Crystal; System; Method; Remark; Gain of s electrons in the atom's sphere (relative to the same atom without the defect)
amorphous In-Ga oxide (In:Ga = 1:2); "In atom (with a share of the trapped electrons; neighbours O at 2.11, 2.12, 2.24 and 2.24 Å; nearest metal Ga at 2.64 Å; 1.62 Å from the defect) at an O vacancy (charge 0; the missing O was bonded to 2 In and 1 Ga; nearest metals In at 1.6 Å, Ga at 1.8 Å, In at 2.7 Å, Ga at 3.0 Å and Ga at 3.3 Å)"; DFT-r2SCAN; a learned potential made the glass; 0.10